DFT results

We ran r2SCAN meta-GGA on ScAl₂CON (101̄0) in #186 and found that its ionization potential is 4.57 eV.
We ran r2SCAN meta-GGA on ordered AgIn₀.₅Al₀.₅O₂ (101̄0) in #164 and found that its ionization potential is 5.51 eV.
We ran r2SCAN meta-GGA on the (110) surface plane of nickel titanium oxide (Ni₂TiO₄) in #91 and found that its ionization potential is 5.00 eV.
When MnMoSeO₆ (001) in #18 is calculated with r2SCAN+U+rVV10, the ionization potential is 7.86 eV.
When the (130) surface plane of potassium bismuth copper sulfide (KBi₂CuS₄) in #36 is calculated with r2SCAN+rVV10, the ionization potential is 4.43 eV.
We ran r2SCAN+rVV10 on the (111) surface of Ba2MgTeO6 in Fm-3m and found that its ionization potential is 4.13 eV.
We ran r2SCAN meta-GGA on the (101̄) surface plane of calcium hafnium nitride (CaHf₄N₆) in #12 and found that its ionization potential is 3.92 eV.
When ZnGa₂SiAs₄ (102) in #121 is calculated with r2SCAN meta-GGA, the ionization potential is 5.22 eV.
When the (213̄4) surface plane of strontium tungsten oxide (Sr₃WO₆) in #148 is calculated with r2SCAN meta-GGA, the ionization potential is 3.93 eV.
When Gd₈Al₇SiO₂₄ (023̄) in #2 is calculated with r2SCAN meta-GGA, the ionization potential is 3.41 eV.
When the (101) surface plane of erbium zinc sulfide (Er₂ZnS₄) in #62 is calculated with r2SCAN+rVV10 (remark: 4f levels left out), the ionization potential is 5.82 eV.
We ran r2SCAN+rVV10 on the (121) surface of orthorhombic SrPbO3 in Pnma and found that its ionization potential is 6.34 eV.
When the (112̄0) surface plane of zinc manganese oxide (ZnMnO₃) in #161 is calculated with r2SCAN meta-GGA, the ionization potential is 6.67 eV.
When spinel CdIn₂O₄ (100) in #227 is calculated with r2SCAN meta-GGA, the ionization potential is 5.87 eV.
When Cu₂SiO₃ (011) in #19 is calculated with r2SCAN meta-GGA, the ionization potential is 5.47 eV.
We ran r2SCAN+rVV10 on rock-salt CaO (411) and found that its ionization potential is 3.91 eV.
When the (110) surface plane of gadolinium iron oxide (Gd₃FeO₆) in #36 is calculated with r2SCAN meta-GGA, the ionization potential is 4.68 eV.
We ran r2SCAN+rVV10 on orthorhombic Ag₂Se (101) and found that its ionization potential is 5.43 eV.
We ran r2SCAN+rVV10 on the (110) surface plane of lithium strontium iodide (Li₂SrI₄) in #65 and found that its ionization potential is 6.17 eV.
We ran r2SCAN meta-GGA on the (21-34) surface of Ho3ScO6 in R-3 (remark: 4f levels left out) and found that its ionization potential is 4.98 eV.
We ran r2SCAN meta-GGA on BeCdGe₂As₄ (100) in #82 and found that its ionization potential is 5.02 eV.
We ran r2SCAN meta-GGA on the (102̄) surface plane of lanthanum iron oxide (La₂FeO₅) in #14 and found that its ionization potential is 5.25 eV.
When ordered Ta₀.₅Nb₀.₅O₂ (001) in #12 is calculated with r2SCAN meta-GGA, the ionization potential is 5.51 eV.
When the (110) surface plane of magnesium niobium oxide (Mg₃Nb₂O₈) in #15 is calculated with r2SCAN meta-GGA, the ionization potential is 7.29 eV.
We ran r2SCAN meta-GGA on the (0001) surface plane of lithium cadmium oxide (Li₂Cd₂O₃) in #166 and found that its ionization potential is 3.93 eV.
We ran r2SCAN meta-GGA on the (010) surface of BaO3 in Aea2 and found that its ionization potential is 4.65 eV.
When the (001) surface plane of calcium beryllium nitride (CaBe₂N₂) in #140 is calculated with r2SCAN meta-GGA, the ionization potential is 2.01 eV.
We ran r2SCAN meta-GGA on the (010) surface plane of lithium manganese nitride (Li₂MnN₂) in #72 and found that its ionization potential is 3.08 eV.
We ran r2SCAN meta-GGA on the (001) surface plane of potassium calcium phosphide (KCaP) in #129 and found that its ionization potential is 2.47 eV.
We ran r2SCAN+rVV10 on the (100) surface plane of zinc indium gallium sulfide (ZnInGaS₄) in #82 and found that its ionization potential is 6.54 eV.
We ran r2SCAN meta-GGA on the (010) surface of SrLa2Al2O7 in Cmcm and found that its ionization potential is 4.24 eV.
We ran r2SCAN meta-GGA on rock-salt SrTe (100) in #225 and found that its ionization potential is 4.72 eV.